DFT results

According to r2SCAN+rVV10 shifted to the HSE06 gap, Tl2Mg3Br8 (C2/m) has an onset of direct absorption at 1 per μm of 4.70 eV, a theoretical onset above band gap of 0.08 eV, an onset of direct absorption at 10 per μm of 4.95 eV, a direct absorption at 589 nm of 0.00 per μm and an efficiency of an ideal solar cell 0.5 μm thick by direct absorption of 0.0 %.

At the r2SCAN with spin–orbit coupling level, Lu₃O₇Ta (C222₁, no. 20) shows a valence spin splitting of 0.00 meV, a valence spin splitting coefficient α of 0.05 eV Å, a conduction split off energy of 0.26 eV, a conduction spin splitting of 6 meV and a conduction spin splitting coefficient α of 0.17 eV Å.

At the DFT (r2SCAN) level, Ag₂C₂O₆Rb (P1̄, no. 2) shows a plasma frequency of 1.44 eV, a rms Fermi velocity of 2.44 ×10⁵ m/s, a resistivity times mean free path of 58.4 ×10⁻¹⁶ Ω m², a lowest plasma frequency of 0.11 eV, a highest plasma frequency of 2.46 eV and a resistivity times mean free path along best axis of 20.0 ×10⁻¹⁶ Ω m².

At the DFT (r2SCAN) level, AlCr₄PdS₈ (I4̄m2, no. 119) shows an electron mass (in the ab plane) of 9.2 m_e and an electron mass (along c) of 5.4 m_e.

According to DFT (r2SCAN), AgCoZn₆ (P4/mmm, no. 123) has an interband ε2 (3 eV) of 14 and an interband ε2 (5 eV) of 4.7.

According to DFT (r2SCAN), AlAuCu₂S₄ (I4̄2m, no. 121) has a permittivity at 633 nm (ε1) of 0.01 and a permittivity at 633 nm (ε2) of 0.75.

At the DFT (r2SCAN) level, Au₅SiSn (P4/mmm, no. 123) (remark: metallic, and in good metals electrons carry most of the heat) shows a bulk over shear modulus of 7.42, a longitudinal sound speed of 3.10 km/s, a transverse sound speed of 1.05 km/s, a mean sound speed of 1.19 km/s, a Debye temperature of 134 K and a minimum lattice thermal conductivity of 0.41 W/(m K).

At the DFT (r2SCAN) level, LaNi₂Si₂Y (P3̄m1, no. 164) shows an energy of formation of -0.77 eV per atom.

At the r2SCAN+U level, Na2HgMnCl6 (P21/c) shows a volume of 23.2 Å³ per atom.

At the r2SCAN+rVV10 shifted to the HSE06 gap level, C₁₇H₁₂BrNO (P1̄, no. 2) shows an onset of direct absorption at 1 per μm of 3.53 eV, a theoretical onset above band gap of 0.01 eV, an onset of direct absorption at 10 per μm of 3.60 eV, a direct absorption at 589 nm of 0.00 per μm and an efficiency of an ideal solar cell 0.5 μm thick by direct absorption of 1.1 %.

At the DFT (r2SCAN) level, ordered Zr₀.₅Ti₀.₅Ir (Cmcm, no. 63) shows an interband ε2 (0.5 eV) of 33, an interband ε2 (0.75 eV) of 23, an interband ε2 (1 eV) of 28, an interband ε2 (1.25 eV) of 29, an interband ε2 (1.5 eV) of 29 and an interband ε2 (2 eV) of 24.

At the DFT (r2SCAN) level, Al₃Nb₁₂Pd (Pmmm, no. 47) shows a volume of 17.4 Å³ per atom.

According to DFT (r2SCAN), Ba₃P₆Si₄ (P2₁/m, no. 11) has a mean electron mass of 0.43 electron masses.

According to r2SCAN+U, perovskite F₃KNi has a mean Bader charge (K) of 0.90 e, a mean Bader charge (Ni) of 1.49 e and a mean Bader charge (F) of -0.80 e.

According to DFT (r2SCAN), G-phase Co₁₆Hf₆Si₇ has an elastic constant (C11) of 391 GPa, an elastic constant (C12) of 115 GPa and an elastic constant (C44) of 122 GPa.

According to DFT (r2SCAN), ordered Mg₀.₅Cd₀.₂₅Zn₀.₂₅O (I4̄2m, no. 121) has an electrons per atom (filled shells, Cd 4d) of 9.9, a band centre from the valence band top (filled shells, Cd 4d) of -6.51 eV, an electrons per atom (filled shells, Zn 3d) of 9.9, a band centre from the valence band top (filled shells, Zn 3d) of -4.06 eV, an electrons per atom (filled shells, O 2p) of 5.4 and a band centre from the valence band top (filled shells, O 2p) of -1.96 eV.

According to DFT (r2SCAN), Ag2MnGeS4 (Pna21) has a net moment of 0.00 μB per atom.

According to r2SCAN shifted to the HSE06 gap, Ba6Ge2O (P21/c) has a theoretical onset above band gap of 0.23 eV, an onset of direct absorption at 10 per μm of 1.09 eV, a direct absorption at 589 nm of 64 per μm and an efficiency of an ideal solar cell 0.5 μm thick by direct absorption of 7.1 %.

At the r2SCAN+rVV10 shifted to the HSE06 gap level, BaPdTe (P-6m2) shows a refractive index at 589 nm (across c) of 3.95 and a refractive index at 589 nm (along c) of 3.30.

According to DFT (r2SCAN), ordered Ba₀.₅Sr₀.₅NiP (P3̄m1, no. 164) has a resistivity times mean free path along worst axis of 213 ×10⁻¹⁶ Ω m² and a spin polarisation of current of -9 %.

At the DFT (r2SCAN) level, Cu₄MgNd (F4̄3m, no. 216) shows a states at the Fermi level per eV per atom of its element (Nd 5d) of 0.82 and a states at the Fermi level per eV per atom of its element (Cu 3d) of 0.11.

At the hybrid DFT (HSE06) level, C₄H₈Br₂O₂Zn (P2₁/c, no. 14) shows a theoretical band gap of 5.92 eV.

At the DFT (r2SCAN) level, SrMg2In (Cmcm) shows an absorption of a small sphere in water (400 to 700 nm) of 20 μm²/μm³ and an absorption of a small sphere in water (700 to 1350 nm) of 6.4 μm²/μm³.

According to DFT (r2SCAN), filled skutterudite Fe₄Sb₁₂Sr has an electrons per atom (filled shells, Fe 3d) of 7.0, a band centre from the Fermi level (filled shells, Fe 3d) of -1.77 eV, an electrons per atom (filled shells, Sb 5s) of 1.7, a band centre from the Fermi level (filled shells, Sb 5s) of -9.36 eV, an electrons per atom (filled shells, Sb 5p) of 3.4 and a band centre from the Fermi level (filled shells, Sb 5p) of -3.12 eV.